Q: What does PBEsol give for a 3-atom Pt cluster on clean beta-phase Mo₂N(001) (lowest form found, unreacted with the surface) (remark: the same calculation in r2SCAN+rVV10 missed its lab check; rests on an intact structure that is metastable against reacting with the surface; the program warned about an electronic state; the flat form isn't level)?
A: The binding energy per atom against free atoms (positive if bound) is 6.21 eV.

Task: estimate the BEEF-vdW on rescaled rev-vdW-DF2 geometries result for substitutional Sb at a top-layer Si site of the Si-terminated C54-TiSi₂(111) surface (axes a < b < c) (remark: the same calculation in rev-vdW-DF2 missed its lab check on pure metals; the clean surface is partly reconstructed).
Answer: substitution energy (Sb taken from gaseous SbH3 minus 3/2 H2, Si returned to solid Si) -1.86 eV and segregation energy (from the like site 4.4 Å deep, negative if this site is favored) -1.85 eV